First-principles data

Task: estimate the GGA-PBEsol result for CoFe2Si [Fm-3m].
Answer: highest spin moment of any atom 1.667 μ_B

Task: estimate the vdW-DF result for Ca2MnS3 [C2/m] (at 6 GPa).
Answer: highest spin moment of any atom 4.212 μ_B

Task: estimate the r²SCAN result for ZnMn2TiO6 [R3] (+1.5% biaxial strain in the (0001) plane, other dimensions held).
Answer: highest spin moment of any atom 4.203 μ_B, strain energy 6.601 meV/atom and half-trace of the in-plane stress tensor (compression negative) 6.749 GPa

Task: estimate the AM05 result for L21 TiFe2Si (on the lattice of TiFe2Ge).
Answer: highest spin moment of any atom 0.000 μ_B

Q: What does HSE06+D3(BJ) give for VBr2I [Ama2] (spins 90° spiral)?
A: The highest spin moment of any atom is 1.904 μ_B.

Q: What does LDA+U give for FeOCl [P2/c]?
A: The highest spin moment of any atom is 3.979 μ_B.

Q: What does HSE give for CmO2 [Fm-3m]?
A: The highest spin moment of any atom is 6.027 μ_B.

Q: What does r²SCAN+rVV10 give for ScCr2AlO6 [R3]?
A: The highest spin moment of any atom is 2.582 μ_B.